formula; symmetry; system; method; result
Mn2CuSSe2; P3m1; -; DFT (PBEsol); "D(E) averaged from about 0.2 eV below to about 0.2 eV above E_F 0.414 states/eV per atom; spin polarisation in the vicinity of the Fermi level 7.79 %; largest atomic spin magnetic moment 3.848 μ_B"
WRuO5; Amm2; +0.75% (010) biaxial strain; DFT (r2SCAN); "D(E) averaged from about 0.2 eV below to about 0.2 eV above E_F 0.254 states/eV per atom; strain-induced change in total energy 2.241 meV/atom; avg. in-plane stress (+ = tension) 4.018 GPa"
PbTa2SiGe4; P-42m; +1% (001) biaxial strain; DFT (r2SCAN); D(E) averaged from about 0.2 eV below to about 0.2 eV above E_F 0.637 states/eV per atom
K2TeBrF6; Fm-3m; P = 3 GPa; DFT (PBEsol); D(E) averaged from about 0.2 eV below to about 0.2 eV above E_F 0.329 states/eV per atom
WTiN2; R-3m; P = 3 GPa; WC; "D(E) averaged from about 0.2 eV below to about 0.2 eV above E_F 0.510 states/eV per atom; average v_F 6.149 10⁵ m/s"
ZrMoN2; R-3m; at 20 GPa; WC; "D(E) averaged from about 0.2 eV below to about 0.2 eV above E_F 0.491 states/eV per atom; average v_F 5.208 10⁵ m/s"
Al3Ga3Au2Ir2; Pm; -; DFT (PBE); D(E) averaged from about 0.2 eV below to about 0.2 eV above E_F 0.208 states/eV per atom
FeYSi; P4/nmm; -; DFT (r2SCAN); D(E) averaged from about 0.2 eV below to about 0.2 eV above E_F 0.791 states/eV per atom
PdPtCo2; Cmmm; -; DFT (PBEsol); "D(E) averaged from about 0.2 eV below to about 0.2 eV above E_F 1.227 states/eV per atom; average v_F 3.062 10⁵ m/s; spin polarisation in the vicinity of the Fermi level -71.21 %; largest atomic spin magnetic moment 2.002 μ_B"
AgCo; Pm-3m; -; DFT (PBEsol); "D(E) averaged from about 0.2 eV below to about 0.2 eV above E_F 1.220 states/eV per atom; average v_F 2.796 10⁵ m/s; spin polarisation in the vicinity of the Fermi level -75.83 %; largest atomic spin magnetic moment 1.745 μ_B"
FeZrSr2O6; Fm-3m; +1.6% strain along [110], no Poisson relaxation; DFT (PBEsol); "D(E) averaged from about 0.2 eV below to about 0.2 eV above E_F 0.367 states/eV per atom; spin polarisation in the vicinity of the Fermi level -99.94 %; largest atomic spin magnetic moment 1.691 μ_B"
CuAl; P-6m2; [1-100] axis strained uniaxially by -2%; DFT-LDA; "D(E) averaged from about 0.2 eV below to about 0.2 eV above E_F 0.220 states/eV per atom; average v_F 8.151 10⁵ m/s; strain-induced change in total energy 2.509 meV/atom; applied uniaxial stress (σ > 0 for tension) -3.303 GPa"